Compound; Symmetry; Method; Remark; Formation energy from the elements [eV/atom]
ordered Mo0.25W0.75S3; P4, No. 75; TPSS; doubtful: it includes the strain energy of another functional's geometry; -0.24
AgAuRe2O8; I-4, No. 82; LAK; doubtful: it includes the strain energy of another functional's geometry; -1.39